{"compound": "a-SiO2 with a surface OH coverage of 4.1 per nm²", "system": "reaction O-H* + Hf(NMe2)4 → O-Hf(NMe2)3* + HNMe2 (Hf(NMe2)4 = tetrakis(dimethylamido)hafnium) at a full inhibitor layer of dichlorodimethylsilane (bound by SiMe2Cl2 + H* → SiC2H6Cl* + HCl; 2.8 per nm²), slab cell with a surface area of 1.45 nm²", "method": "r2SCAN+rVV10", "remark": "not checked against measurements; from a constrained structure, not a true saddle; one patch of a glass that a learned potential made; the slab has a lower form", "transition-state energy (relative to the separated reactants) [eV]": -0.55, "activation barrier (from the adsorbed state) [eV]": 0.12}
{"compound": "hydroxylated monoclinic ZrO2(-111), with 4.5 bridging OH per nm²", "system": "C atom (in C6H6N; bonded to H and 2 C; one of 4 alike) of the adsorbed product of the step OH* + aniline → NHPh* + H2O, coverage 0.75 per nm²", "method": "r2SCAN ΔSCF on r2SCAN+rVV10 geometries", "remark": "its lab check passed, but had no case like this; the product may have lower forms", "core-level C 1s binding energy (from the vacuum level of the adsorbate-free surface, calibrated to one measured line) [eV]": 288.78}
{"compound": "diamond-cubic germanium", "space_group": "Fd-3m, No. 227", "system": "C_i, total spin moment of 0 μB in the 0 charge state and 1 μB in the -1 charge state", "method": "DD-r2SCAN", "remark": "the spin is unsure", "transition level above valence band (0/-1) [eV]": 0.46, "transition level below conduction band (0/-1) [eV]": 0.24}
{"compound": "amorphous Ga-Zn oxide (Ga:Zn = 2:1)", "system": "11 O atoms (those within 4 Å of the defect) at an O vacancy (charge 0; the missing O was bonded to 3 Ga; nearest metals Ga at 1.6 Å, Ga at 1.7 Å, Ga at 2.4 Å, Ga at 2.8 Å and Zn at 3.1 Å)", "method": "r²SCAN", "remark": "not checked against measurements; a learned potential made the glass; includes a lasting rearrangement of the glass", "mean initial-state O 1s binding-energy shift (relative to the same atoms without the defect) [eV]": -0.15}
{"compound": "gaseous MoH4⁺", "system": "quartet, rearranged, cation of: molybdenum tetrahydride", "method": "B2GP-PLYP-D3(BJ)//ωB97X-D3(BJ)", "remark": "the doublet is spin-contaminated, so the true gap may differ much", "electronic energy of the doublet relative to the quartet [eV]": 0.22}
{"compound": "rutile germanium(IV) oxide", "system": "Mo_Ge", "method": "HSE06", "zero phonon line (hole capture at charge 0) [eV]": 2.45, "relaxation energy (hole capture at charge 0) [eV]": 0.82, "mean phonon energy (hole capture at charge 0) [meV]": 94, "lower bound on the Huang Rhys factor (hole capture at charge 0)": 8.7, "classical barrier to nonradiative capture (hole capture at charge 0) [eV]": 0.81, "emission peak if radiative (hole capture at charge 0) [eV]": 1.63}
{"compound": "dissociative ionization of gaseous RuCl3 into RuCl2 + Cl⁺ + 2 e⁻ by electron impact", "method": "B2GP-PLYP-D3(BJ)//ωB97X-D3(BJ)", "remark": "not checked against measurements", "thermochemical threshold energy at 0 K [eV]": 15.31}
{"compound": "bixbyite In2O3", "space_group": "Ia-3", "system": "F on O's site, charge +1, no free-carrier scattering, 1e20 defects/cm³", "method": "HSE06 (partly with r2SCAN force constants) + T-matrix and Boltzmann transport", "remark": "the same calculation in r2SCAN missed its lab check on dopants that give free carriers; the defect's scattering is probably a little low; the change in the bonds probably reaches beyond the atoms calculated", "mean phonon-defect scattering rate from the force-constant change alone (0.5 THz) [ns⁻¹]": 0.0039, "mean phonon-defect scattering rate from the force-constant change alone (1 THz) [ns⁻¹]": 0.072, "mean phonon-defect scattering rate from the force-constant change alone (1.5 THz) [ns⁻¹]": 0.44, "mean phonon-defect scattering rate from the force-constant change alone (2 THz) [ns⁻¹]": 1.7, "mean phonon-defect scattering rate from the force-constant change alone (3 THz) [ns⁻¹]": 13, "mean phonon-defect scattering rate from the force-constant change alone (4 THz) [ns⁻¹]": 19}
{"compound": "a-In–Ga–Zn–O with cation ratio In:Ga:Zn = 2:1:1", "system": "nearest metal to an H on metal at an O vacancy holding one H (charge -1; with two electrons trapped on metals)", "method": "LAK ΔSCF on r2SCAN geometries", "remark": "not checked against measurements; a learned potential made the glass; without the cell's charged background, about 0.2 eV higher per unit of positive charge; most sites may ionize in a larger cell; some sites include a lasting rearrangement of the glass; most sites are probably less stable than at charge +1", "core-level In 3d binding-energy shift (relative to its element's mean in the defect-free film, mean over 4 sites where that is In) [eV]": -0.04, "core-level In 3d binding-energy shift (relative to its element's mean in the defect-free film, lowest of 4 sites where that is In) [eV]": -0.33, "core-level In 3d binding-energy shift (relative to its element's mean in the defect-free film, highest of 4 sites where that is In) [eV]": 0.15, "core-level Zn 2p binding-energy shift (relative to its element's mean in the defect-free film, mean over 6 sites where that is Zn) [eV]": 0.15, "core-level Zn 2p binding-energy shift (relative to its element's mean in the defect-free film, lowest of 6 sites where that is Zn) [eV]": -0.12, "core-level Zn 2p binding-energy shift (relative to its element's mean in the defect-free film, highest of 6 sites where that is Zn) [eV]": 0.29}
{"compound": "wurtzite aluminium nitride", "system": "Vac_Al-Y_Al, total spin moment of 3 μB in the 0 charge state and 2 μB in the -1 charge state", "method": "r²SCAN", "remark": "the spin is unsure", "mass-weighted displacement ΔQ between the charge states (0/-1) [amu^½ Å]": 1.71, "largest displacement of an atom between the charge states (0/-1) [Å]": 0.15}
{"compound": "gaseous Si(O)(NH2)3", "method": "ωB97X-D3(BJ)", "dipole moment [D]": 2.33}
{"compound": "Ga2O3 (amorphous)", "system": "Ga atom (neighbours O at 1.91, 1.91, 1.91 and 1.92 Å; nearest metal Ga at 2.90 Å; 1.66 Å from the defect) at an O vacancy (charge +1; the missing O was bonded to 3 Ga; nearest metals Ga at 1.7 Å, Ga at 2.0 Å, Ga at 2.3 Å, Ga at 3.3 Å and Ga at 3.3 Å)", "method": "r²SCAN", "remark": "not checked against measurements; a learned potential made the glass; this method's Ga and In couplings were 30 to 70% too small in two measured radicals; the isotropic part lacks core polarization; this form is never the stable one in HSE06", "isotropic ⁶⁹Ga hyperfine coupling [MHz]": 652, "principal ⁶⁹Ga hyperfine value (smallest in size) [MHz]": 615, "principal ⁶⁹Ga hyperfine value (middle in size) [MHz]": 620, "principal ⁶⁹Ga hyperfine value (largest in size) [MHz]": 720}
{"compound": "a-Al2O3 with a surface OH coverage of 7.2 per nm²", "system": "reaction [C4H9O3P]H* + MoOCl4 → [C4H9O3P]MoOCl3* + HCl at a full inhibitor layer of butylphosphonic acid (bound by BuPO3H2 + OH* → PC4H10O3* + H2O; 5.4 per nm²), less one molecule per cell,, slab cell with a surface area of 1.11 nm²", "method": "r2SCAN+rVV10", "remark": "one patch of a glass that a learned potential made; the reference layer relaxed to a lower form; the slab has a lower form", "reacting H-Cl distance at the transition state [Å]": 1.50, "reacting Mo-O distance at the transition state [Å]": 2.01, "reacting O-H distance at the transition state [Å]": 1.28, "reacting Mo-Cl distance at the transition state [Å]": 2.81}
{"compound": "halite-structured Al0.67Sc0.33N with a cation-site Ca occupancy of 12.5% and compensating nitrogen vacancies making up 4.17% of the N sublattice", "system": "no applied stress, one SQS realization with cell contents Al26Sc16Ca6N46", "method": "PBEsol", "remark": "not checked against measurements", "lattice constant a [Å]": 4.336}
{"compound": "the gas-phase dissociative ionization e⁻ + Ti(SH)4 → Ti(SH)3 + SH⁺ + 2 e⁻", "method": "CCSD(T)//ωB97X-D3(BJ)", "remark": "not checked against measurements; some of this molecule's thresholds have a large triples correction", "thermochemical threshold energy at 0 K [eV]": 13.59}
{"compound": "one N atom replacing one O atom in amorphous In-Ga-Zn oxide (In:Ga:Zn atomic ratio 3:1:2)", "system": "first coordination shell of the O site before defect formation: Ga 1.88 Å, Zn 1.98 Å, In 2.11 Å, In 2.27 Å", "method": "DD-PBE0", "remark": "a learned potential made the glass; not checked against measurements, and a related check on crystals missed; a single hole may be bound too weakly; one site in one model; may include the glass's own relaxation; a lower form of another sort isn't counted", "transition level below conduction band (+1/0) [eV]": 0.74, "transition level below conduction band (0/-1) [eV]": 1.75, "transition level above valence band (+1/0) [eV]": 2.19, "transition level above valence band (0/-1) [eV]": 1.19}
{"compound": "gas-phase reaction GaF2Cl → GaFCl + F", "method": "ωB97M(2)//PBE0-D3(BJ)", "remark": "not checked against measurements", "bond dissociation enthalpy at 298 K [kJ/mol]": 503.1}
{"compound": "a-InZnO (In:Zn = 1:3)", "system": "O atom (bonded to 2 In and 2 Zn; 2.95 Å from the defect) at interstitial H (charge -1; as a hydroxyl; nearest metals Zn at 2.2 Å, In at 2.4 Å, Zn at 2.5 Å, In at 2.6 Å and Zn at 2.6 Å)", "method": "r²SCAN", "remark": "not checked against measurements; a learned potential made the glass; it may ionize in a larger cell; metals trap two of the electrons, and in HSE06 such forms are almost never as stable as charge +1; includes a lasting rearrangement of the glass; without the cell's charged background, about 0.2 eV higher per unit of positive charge; with the core hole its sign may differ", "initial-state O 1s binding-energy shift (relative to its element's mean in the defect-free film) [eV]": 0.02, "initial-state O 1s binding-energy shift (relative to the same atom without the defect) [eV]": 0.31}
{"compound": "amorphous In-Ga-Zn oxide (In:Ga:Zn = 10:1:1)", "system": "In atom (bonded to 5 O; 2.51 Å from the defect) at an O vacancy holding one H (charge +1; as H on metal; the missing O was bonded to 4 In; nearest metals In at 2.2 Å, In at 2.2 Å, In at 2.5 Å, In at 3.1 Å and Zn at 3.4 Å)", "method": "LAK on r2SCAN geometries", "remark": "such values missed their lab check, which had only other elements; a learned potential made the glass", "quadrupole coupling C_Q of ¹¹⁵In [MHz]": -373}
{"compound": "a-In–Ga–Zn–O with cation ratio In:Ga:Zn = 5:1:3", "system": "In atom (bonded to 6 O at 2.07 to 2.26 Å), no defects, quench #2", "method": "HSE06 on r2SCAN geometries", "remark": "such values missed their lab check, which had only other elements; a learned potential made the glass", "quadrupole coupling C_Q of ¹¹⁵In [MHz]": -224}
{"compound": "NbF5 + SiH(CH3)3 → NbHF4 + SiF(CH3)3 (gas-phase ligand exchange)", "method": "PW6B95-D3(BJ)//ωB97X-D3(BJ)", "remark": "not checked against measurements", "activation enthalpy at 298 K (from separated reactants, singlet path) [kJ/mol]": 45.8}
{"compound": "cubic copper (Cu)", "space_group": "Fm-3m, No. 225", "system": "foreign Mn atom on the (111) crystal face, substitutional Mn on an edge Cu site of the {100}-microfaceted (A) step of unreconstructed (557), terrace width 12.4 Å, Mn spacing 7.6 Å along the step", "method": "r2SCAN+rVV10 on rescaled PBEsol geometries", "magnetic moment of Mn [μB]": 4.3}
{"compound": "the reaction HCHO* → CH2* + O* on Ru/Si-terminated CsCl-type RuSi(110)", "method": "harmonic transition-state theory on rev-vdW-DF2", "remark": "this method missed its lab check on barriers", "log10 of the forward rate constant in s⁻¹ (200 °C)": 3.9, "log10 of the forward rate constant in s⁻¹ (300 °C)": 5.4, "log10 of the forward rate constant in s⁻¹ (400 °C)": 6.6, "log10 of the backward rate constant in s⁻¹ (300 °C, per site at unit coverages)": 2.1, "log10 of the reaction probability per collision from the gas (300 °C)": -4.0}
{"compound": "bare Ru(0001)", "system": "hexanethiol adsorbed, 1.01 nm² cell", "method": "r2SCAN+rVV10", "molecular adsorption energy (negative if bound) [eV]": -2.33}